{"formula": "B1 N1", "sg": "F-43m", "case": "copper atom occupying a boron lattice site, charge +1, spin 3/2, about Td symmetry, nucleus: B with 4 N at 1.54 to 1.57 Å, 2.61 Å from the atom with the most spin, mean of 12 alike", "xc": "PBEsol on HSE06 geometries", "isotropic hyperfine parameter a for ¹¹B [MHz]": -2.42, "A_dip(¹¹B) (A∥ = A_iso + 2A_dip) [MHz]": 0.85, "net spin within the atom's Voronoi cell [electrons]": 0.006}